Simulation summary

Formula, Symmetry, Method, Formation energy [eV/atom]
lithium zinc thiophosphate, I-4, PET-OMat-S (machine-learned potential), -0.7